Compound	Case	Theory	Remark	Large-signal permittivity along a over ±1 MV/cm	Field-induced polarization along a at 1 MV/cm [μC cm⁻²]	Dielectric energy density under a field of 1 MV/cm applied along a [J/cm³]
perovskite SrHfO3 supercell of 8 formula units with 1 Hf replaced by Mg and another 2 by Ta	lowest arrangement found, stress-free, space group P-1, pseudocubic axes a ≤ b ≤ c, single domain at 0 K and fixed strain	r2SCAN+rVV10 with PBEsol's Born charges and ε∞	not checked against measurements	31.9	2.73	1.37